Simulation summary

C6H9N3S2 [P21] (at 0.5 GPa) was studied in HSE06+D3(BJ), where its calculated band gap equals 2.6 eV.

Measurements on NiAs (P63/mmc) find a band gap of 0 eV (niccolite, metallic, no gap). niccolite (NiAs) was studied in WC, where its calculated band gap equals 0.0 eV.

Within GW (G₀W₀@PBEsol), ZrSeTe [I2_12_12_1, #24] is found to have a calculated band gap of 2.1 eV.

Heusler MnPd2In ((001)-plane biaxial strain: +2%) was studied in HISS, where its calculated band gap equals 0.0 eV.

Within HSE06+D3(BJ), C26H17F2NO4 [P-1, #2] is found to have a calculated band gap of 3.7 eV.

Y2NiPdSn [Imm2, #44] was studied in v2-sregTM, where its calculated band gap equals 0.0 eV.

Within r2SCAN+D3(BJ), He [P63/mmc] is found to have a calculated band gap of 18.2 eV.

Within PBEsol+DMFT, VSn2TaTe7Se [Pm, #6] is found to have a calculated band gap of 0.0 eV.

In2HfBr2I4 [C2/m, #12] ((100)-plane biaxial strain: +3%) was studied in HSE, where its calculated band gap equals 2.9 eV.

In the lab, Cu3Sn (phase not stated) shows a band gap of 0 eV (a metal, no gap). gamma-Cu3Sn [Fm-3m] was studied in AM05, where its calculated band gap equals 0.0 eV.

FeCoNi6 [Cmcm, #63] was studied in HSE, where its calculated band gap equals 0.0 eV.

Within mBEEF, Au6Al [R-3, #148] is found to have a calculated band gap of 0.0 eV.

Pt5Pd [P4/mmm, #123] was studied in r2SCAN+rVV10, where its calculated band gap equals 0.0 eV.

MgNiGa [I4mm, #107] was studied in HSE, where its calculated band gap equals 0.0 eV.

ordered ZnSe0.375Te0.625 [P3m1, #156] was studied in HSE, where its calculated band gap equals 1.5 eV.

ordered TiSi0.6Ge0.4 [Cm, #8] (in the Sn5Si3Ge2 lattice) was studied in GGA-PBEsol, where its calculated band gap equals 0.0 eV.